First-principles data

Task: estimate the r2SCAN result for a (3 0 1)-oriented surface of Au4 Li1 Pd4 in I4/mmm, no. 139.
Answer: r2SCAN Ead(OH) 0.15 eV, r2SCAN Ead(OOH) 3.63 eV and r²SCAN relative adsorption energy ΔΔE_ads(OH − OOH) -3.478 eV

Task: estimate the r2SCAN result for the (100) surface of cubic perovskite BaNbO3 in Pm-3m (slab: large).
Answer: r2SCAN Ead(OH) -1.82 eV

Q: What does r2SCAN give for the (10-14) surface of HfZrN2 in R-3m (slab: large)?
A: The r2SCAN Ead(OH) is -1.83 eV.

Task: estimate the r2SCAN result for a (8 0 -1)-oriented surface of Ag6 Pt5 in C2/m, no. 12.
Answer: r2SCAN Ead(OH) 0.22 eV, r2SCAN Ead(OOH) 3.75 eV and r²SCAN relative adsorption energy ΔΔE_ads(OH − OOH) -3.526 eV

Task: estimate the r2SCAN result for a (1 1 0)-oriented surface of Bi2 Ni1 Ti4 in I4/mcm, no. 140.
Answer: r2SCAN Ead(OH) -2.20 eV, DFT-r2SCAN adsorption energy of atomic chlorine -2.35 eV and difference in adsorption energy (Cl minus OH) at the r2SCAN level -0.148 eV

Task: estimate the r2SCAN result for a (1 0 0)-oriented surface of N8 Nb1 Ti7 in Fm-3m, no. 225 (slab: large).
Answer: r2SCAN Ead(OH) -1.27 eV

Q: What does r2SCAN give for a (10-10)-oriented surface of hexagonal Fe3Sn (slab: large)?
A: The r2SCAN Ead(OH) is -0.55 eV.

Q: What does r2SCAN give for Al8 Ca1 Mg3 in P3m1, no. 156?
A: The r2SCAN Ead(OH) is -1.46 eV, the DFT-r2SCAN adsorption energy of atomic chlorine is -1.84 eV and the difference in adsorption energy (Cl minus OH) at the r2SCAN level is -0.379 eV.

Task: estimate the r2SCAN result for a (1 0 0)-oriented surface of Nb2 Se1 Te2 in C2/m, no. 12.
Answer: r2SCAN Ead(OH) -0.14 eV, r2SCAN Ead(OOH) 3.23 eV and r²SCAN relative adsorption energy ΔΔE_ads(OH − OOH) -3.371 eV

Task: estimate the r2SCAN result for the (011) surface of MgPt2Ga2 in Pmmn.
Answer: r2SCAN Ead(OH) -1.28 eV, r2SCAN Ead(OOH) 2.19 eV and r²SCAN relative adsorption energy ΔΔE_ads(OH − OOH) -3.466 eV

Q: What does r2SCAN give for a (1 1 1)-oriented surface of pyrochlore Ca2Ir2O7 (slab: large)?
A: The r2SCAN Ead(OH) is -0.27 eV, the r2SCAN Ead(OOH) is 3.25 eV and the r²SCAN relative adsorption energy ΔΔE_ads(OH − OOH) is -3.526 eV.

Q: What does r2SCAN give for a (0 1 0)-oriented surface of Cu1 Se2 in Pnnm, no. 58?
A: The r2SCAN Ead(OH) is 1.28 eV, the r2SCAN Ead(OOH) is 4.49 eV and the r²SCAN relative adsorption energy ΔΔE_ads(OH − OOH) is -3.217 eV.

Q: What does r2SCAN give for a (1 1 1)-oriented surface of double perovskite Ba2MgMoO6 (slab: large)?
A: The r2SCAN Ead(OH) is 0.421 eV.

Q: What does r2SCAN give for a (0001)-oriented surface of Ag3 In3 Mg1 in R-3m, no. 166 (slab: large)?
A: The r2SCAN Ead(OH) is -0.10 eV, the r2SCAN Ead(OOH) is 3.38 eV and the r²SCAN relative adsorption energy ΔΔE_ads(OH − OOH) is -3.478 eV.

Q: What does r2SCAN give for a (0 0 1)-oriented surface of Co1 Ge1 La1 in P4/nmm, no. 129 (slab: large)?
A: The r2SCAN Ead(OH) is -1.41 eV.

Task: estimate the r2SCAN result for the (100) surface of SrAu2Bi4 in P42/mnm (slab: large).
Answer: r2SCAN Ead(OH) -1.52 eV

Q: What does r2SCAN give for a (1 0 4)-oriented surface of Au4 Li3 Pd1 in P4/mmm, no. 123?
A: The r2SCAN Ead(OH) is -0.76 eV, the r2SCAN Ead(OOH) is 2.77 eV and the r²SCAN relative adsorption energy ΔΔE_ads(OH − OOH) is -3.531 eV.

Q: What does r2SCAN give for a (2 0 1)-oriented surface of Ag1 Pd2 Pr2 in P4/mbm, no. 127?
A: The r2SCAN Ead(OH) is -2.07 eV, the r2SCAN Ead(OOH) is 1.18 eV and the r²SCAN relative adsorption energy ΔΔE_ads(OH − OOH) is -3.245 eV.

Q: What does r2SCAN give for a (0 0 1)-oriented surface of C2 Ho1 Mo1 in Pnma, no. 62?
A: The r2SCAN Ead(OH) is -1.97 eV.

Q: What does r2SCAN give for a (0 1 0)-oriented surface of Ni1 Pd2 Te2 in Ibam, no. 72?
A: The r2SCAN Ead(OH) is 1.28 eV, the r2SCAN Ead(OOH) is 4.56 eV and the r²SCAN relative adsorption energy ΔΔE_ads(OH − OOH) is -3.281 eV.

Task: estimate the r2SCAN result for ordered Hf0.5Ti1.5As in I4mm, no. 107 (remark: −2.84 eV on another face).
Answer: r2SCAN Ead(OH) -2.249 eV

Q: What does r2SCAN give for the (110) surface of Fe4Ni5Zn in Pmmm (slab: large)?
A: The r2SCAN Ead(OH) is -1.01 eV.

Task: estimate the r2SCAN result for a (0001)-oriented surface of Cu3 Mg2 Y3 in P6_3/mcm, no. 193.
Answer: r2SCAN Ead(OH) -2.91 eV, DFT-r2SCAN adsorption energy of atomic chlorine -3.30 eV and difference in adsorption energy (Cl minus OH) at the r2SCAN level -0.391 eV

Task: estimate the r2SCAN result for the (121) surface of LaVO3 in Pnma.
Answer: r2SCAN Ead(OH) -1.57 eV, r2SCAN Ead(OOH) 1.98 eV and r²SCAN relative adsorption energy ΔΔE_ads(OH − OOH) -3.555 eV

Q: What does r2SCAN give for a (10-12)-oriented surface of C3 Hf1 Zr2 in P-3m1, no. 164 (slab: large)?
A: The r2SCAN Ead(OH) is -0.25 eV.

Q: What does r2SCAN give for N1 Ti2 Zn1 in Cmcm, no. 63 (remark: −1.95 eV on another face)?
A: The r2SCAN Ead(OH) is -1.498 eV.

Task: estimate the r2SCAN result for a (2 0 -1)-oriented surface of O4 Os1 Rb4 in C2/m, no. 12.
Answer: r2SCAN Ead(OH) -0.62 eV, r2SCAN Ead(OOH) 2.33 eV and r²SCAN relative adsorption energy ΔΔE_ads(OH − OOH) -2.947 eV

Q: What does r2SCAN give for the (0001) surface of Zr2TiN in R-3m (slab: large)?
A: The r2SCAN Ead(OH) is -3.03 eV.

Q: What does r2SCAN give for Pd1 Ti1 Zr1 in P4/nmm, no. 129 (slab: large) (remark: −2.76 eV and −2.57 eV on other faces)?
A: The r2SCAN Ead(OH) is -1.964 eV.

Task: estimate the r2SCAN result for a (1 0 0)-oriented surface of Cu1 S8 Zr4 in F-43m, no. 216.
Answer: r2SCAN Ead(OH) -1.02 eV

Q: What does r2SCAN give for a (0001)-oriented surface of α-NaVO2 (slab: large)?
A: The r2SCAN Ead(OH) is -1.467 eV.

Task: estimate the r2SCAN result for a (10-11)-oriented surface of Os3 Te8 in R-3, no. 148 (slab: large).
Answer: r2SCAN Ead(OH) 0.21 eV, r2SCAN Ead(OOH) 3.31 eV and r²SCAN relative adsorption energy ΔΔE_ads(OH − OOH) -3.094 eV